N12 predicts that PdCu3 (I4/mmm) (remark: without LO-TO splitting) has a top optical phonon of 232 cm-1.
r2SCAN predicts that NaTl<sub>2</sub>NbSe<sub>4</sub> (I-42m) (remark: without LO-TO splitting) has a top optical phonon of 309 cm-1.
r2SCAN predicts that hexagonal InFeO<sub>3</sub> (pressurized to 9 GPa) (remark: not the ground state; without LO-TO splitting) has a top optical phonon of 690 cm-1.
HSE06 predicts that ZnCrF<sub>6</sub> (R-3) (under uniaxial strain of +1.2% in the [0001] direction) (remark: without LO-TO splitting) has a top optical phonon of 667 cm-1.